Formula, Space group, Case, Theory, Remark, Surface energy γ [J/m²]
SrMgAu5(100) surface, I-4m2, 10.7 Å thick layer, HSE12, doubtful: it includes the strain energy of another functional's geometry, 0.9
CuMoO4-III(001) surface, -, 17.4 Å thick layer, LDA, not the ground state; doubtful: it includes the strain energy of another functional's geometry, 0.8
BaSrSi, Pnma, "(100) surface, 8.4 Å film", LDA, doubtful: it includes the strain energy of another functional's geometry, 0.8
ZrVGe(001) surface, I4/mmm, 14.4 Å thick layer, HSE06, doubtful: it includes the strain energy of another functional's geometry, 1.8
ScZrTaO6(100) surface, P42nm, 4.8 Å thick layer, r2SCAN, -, 1.2
WGe2(101) surface, I4/mmm, 6.1 Å thick layer, r2SCAN, -, 1.7
Sc4C2SSe, P-6m2, "(11-20) surface, 5.2 Å film", PBEsol, -, 1.8
NiAs-type CoS, P63/mmc, "(10-10) surface, 11.4 Å film", r2SCAN, -, 0.7
NiZnAs(001) surface, P4/nmm, 5.5 Å thick layer, PBEsol, -, 1.0
LaYCu2O4, P-3m1, "(11-20) surface, 7.3 Å film", PBEsol, -, 0.8
V4NiGa(100) surface, Cmmm, 5.9 Å thick layer, r²SCAN+rVV10, -, 2.8
La3CoAl3Si2, P-62m, "(10-10) surface, 12.2 Å film", r2SCAN, -, 1.0
Cr2Rh3Zn, P4/mmm, "(110) surface, 8.5 Å film", PBEsol, -, 2.1
ordered Cd0.75Zn0.25S0.5Te0.5(11-20) surface, P3m1, 8.5 Å thick layer, PBEsol, -, 0.2
HfGeTe(100) surface, P4/nmm, 3.8 Å thick layer, SevenNet-l3i5 (machine-learned potential), -, 0.6
SrCuGe(110) surface, I41md, 4.6 Å thick layer, r²SCAN+D3(BJ), -, 1.0
MgHfBi(100) surface, P4/nmm, 8.7 Å thick layer, r2SCAN, -, 1.1
V3Mo4, I4/mmm, "(100) surface, 7.6 Å film", r²SCAN+SOC, doubtful: it includes the strain energy of another functional's geometry, 3.3
MoPt3Pd3, P63/m, "(0001) surface, 4.5 Å film", EAM (force field), -, 1.9
Pd2In(010) surface, Pnma, 8.4 Å thick layer, r2SCAN, -, 1.3
Au2Ag3(10-11) surface, R-3m, 9.9 Å thick layer, PBEsol, -, 1.2
β-BiFeO3(100) surface, Pnma, 11.1 Å thick layer, r²SCAN+rVV10, not the ground state, 1.0
Y4RuPt3(110) surface, P4/mmm, 12.1 Å thick layer, r2SCAN, -, 1.3
Co5Pt2, C2/m, "(001) surface, 11.4 Å film", EAM (force field), -, 2.7